DFT results

A missing Al atom adjacent to F on the O site (v<sub>Al</sub>–F<sub>O</sub>) in alpha-Al<sub>2</sub>O<sub>3</sub> (charge 0, spin 1, about C1 symmetry, nucleus: Al with 6 O at 1.85 to 1.99 Å, 1.86 Å from the atom with the most spin) was studied in r2SCAN on HSE06 geometries (remark: the isotropic part lacks core polarization), where its ²⁷Al isotropic hyperfine coupling constant equals -9.69 MHz and its b(²⁷Al) = (A<sub>∥</sub> − A<sub>iso</sub>)/2 equals 0.57 MHz.
Cl on the N site (Cl<sub>N</sub>) in wurtzite AlN (charge +1, spin 1/2, about Cs symmetry, nucleus: Al with 4 N at 1.87 to 1.90 Å, 3.32 Å from the atom with the most spin) was studied in DFT-HSE06 (remark: the isotropic part lacks core polarization), where its ²⁷Al isotropic hyperfine coupling constant equals 41.5 MHz and its b(²⁷Al) = (A<sub>∥</sub> − A<sub>iso</sub>)/2 equals 1.54 MHz.